Calculated properties

Q: What does r2SCAN+rVV10 shifted to the HSE06 gap give for Cl6In3KTl2 (C2/m)?
A: The refractive index at 589 nm (at 44° from c) is 2.22, the refractive index at 589 nm (along b) is 2.23 and the refractive index at 589 nm (at 25° from a) is 2.23.

Q: What does r2SCAN+rVV10 shifted to the HSE06 gap give for Br7Fr3Sn2 (I4/mmm)?
A: The refractive index at 589 nm (across c) is 2.59 and the refractive index at 589 nm (along c) is 2.35.

Q: What does r2SCAN+U shifted to the HSE06 gap give for IrNiO6Sb (P42nm)?
A: The refractive index at 589 nm (across c) is 3.20 and the refractive index at 589 nm (along c) is 2.55.

Q: What does r2SCAN+U shifted to the HSE06 gap give for BrCs2F6W (C2/m)?
A: The refractive index at 589 nm (at 37° from a) is 1.66, the refractive index at 589 nm (along b) is 1.68 and the refractive index at 589 nm (at 14° from c) is 1.70.

Q: What does r2SCAN+U shifted to the HSE06 gap give for H6K2MnO6 (R-3)?
A: The refractive index at 589 nm (across c) is 1.77 and the refractive index at 589 nm (along c) is 1.81.

Q: What does r2SCAN+rVV10 shifted to the HSE06 gap give for CsPmSe4Ti (P21/m)?
A: The refractive index at 589 nm (perpendicular to the ab plane) is 2.54, the refractive index at 589 nm (along b) is 2.70 and the refractive index at 589 nm (along a) is 2.73.

Task: estimate the r2SCAN+U shifted to the HSE06 gap result for Sr(VO)2(PO4)2·4H2O (Cc).
Answer: refractive index at 589 nm (at 3° from a) 1.68, refractive index at 589 nm (along b) 1.68 and refractive index at 589 nm (nearly perpendicular to the ab plane) 1.82

Q: What does r2SCAN+rVV10 shifted to the HSE06 gap give for Cs2GaNaP2 (Ibam)?
A: The refractive index at 589 nm (along a) is 2.81, the refractive index at 589 nm (along b) is 2.73 and the refractive index at 589 nm (along c) is 2.99.